Compound, Functional, Remark, Result
RuAl(110)/AlF3(10−10) stack, r2SCAN+rVV10 with HSE06 band edges, -, barrier height ΦBn 4.03 eV
monolayer PbI2 on Pd(111), r2SCAN+rVV10 with HSE06 band edges, "the sheet didn't stay whole; this method failed a lab check: a barrier's change between two contacts, against spectra", barrier height ΦBp 1.795 eV
Y2Ti2O7(100) with a WO3(001) overlayer, r2SCAN+rVV10, -, interfacial work of separation 0.90 J/m²; minimum interfacial distance 2.02 Å; potential step due to the interface dipole 0.77 eV
TaBO4(110) with a MgAs4(101) overlayer, r2SCAN+rVV10, -, interfacial work of separation 0.60 J/m²; minimum interfacial distance 1.91 Å; potential step due to the interface dipole -0.56 eV
a-HfO2/crystalline Rh interface, DFT (r2SCAN), a learned potential made the glass; this method failed its lab check, "Φm,eff 4.866 eV"
a-SiO2/PdZn interface, r2SCAN with HSE06 band edges, a learned potential made the glass; doubtful, barrier height ΦBp 5.279 eV
In0.6875Ga0.3125P/InP heterojunction (substrate: InP(110)), HSE06 with spin–orbit coupling, -, Ec(InP) - Ec(In0.6875Ga0.3125P) 0.047 eV; Ev(In0.6875Ga0.3125P) - Ev(InP) 0.108 eV; theoretical energy gap of In0.6875Ga0.3125P 1.230 eV; theoretical energy gap of InP 1.384 eV
LaYO3(100) with a MgO(100) overlayer, r2SCAN+rVV10, -, interfacial work of separation 0.86 J/m²; minimum interfacial distance 2.07 Å; potential step due to the interface dipole -0.04 eV
a-SiO2/Cr3Pt interface, r2SCAN with HSE06 band edges, a learned potential made the glass; doubtful, barrier height ΦBp 4.93 eV
Ti2AlC on AlGaAs2(001), DFT (r2SCAN), -, interfacial energy 0.33 J/m²
Ti3B4(001) with an AuSn(10-11) overlayer, r2SCAN+rVV10, -, interfacial work of separation 2.98 J/m²; minimum interfacial distance 2.52 Å; ΔΦ (AuSn relative to Ti3B4) 0.61 eV
Cu2SiSe3(010) with a CeO2(110) overlayer, r2SCAN+rVV10, -, interfacial work of separation 1.69 J/m²; minimum interfacial distance 1.62 Å; potential step due to the interface dipole -1.64 eV